First-principles data

| Formula | Space group | Case | Method | Mean electron mass [electron masses] |
|---|---|---|---|---|
| Ba2HfSe4 | P21/m | +2.25% shear strain between [100] and [010] | DFT (PBEsol) | 0.63 |